DFT results

SiO2/Si(001), Si dangling bond (backed by three Si, a centre of the Pb family) near the interface, 0.9 Å into the Si from interface 1, total charge 0, reaction: Si• + H2 → Si-H + H / HISS (remark: one path at one site in one model; the released atom ends up bonded, not free; the products have a lower arrangement; the same calculation in HSE06 missed its lab check) / final-state energy relative to the isolated neutral dangling bond and gas-phase H2: 0.21 eV